Computed values

Crystal	Space group	System	Method	Remark	Highest Γ-point phonon frequency [cm-1]
VCuAl	P4/nmm	-	DFT (PBEsol)	without LO-TO splitting	330
La3Pb2Ga	P-3m1	-	PET-MAD-S 1.6 (machine-learned potential)	without LO-TO splitting	98
AgCuGa	Cc	-	PET-OMat-S (machine-learned potential)	without LO-TO splitting	190
ordered In0.5Al0.5As0.5Sb0.5	Pmm2	-1.2% [010] uniaxial strain	r2SCAN meta-GGA	without LO-TO splitting	344
ordered In0.25Ga0.25Al0.5P	P-42m	[001] axis strained by +2.4%, remaining dimensions unchanged	PET-OMAD-S (machine-learned potential)	without LO-TO splitting	400
Sr2AuO2F	R-3m	-	DFT (PBEsol)	without LO-TO splitting	603
La2AuCu	P4/mmm	-	PET-OMat-S (machine-learned potential)	without LO-TO splitting	108
TiNbV4	F-43m	-	DFT (PBEsol)	without LO-TO splitting	351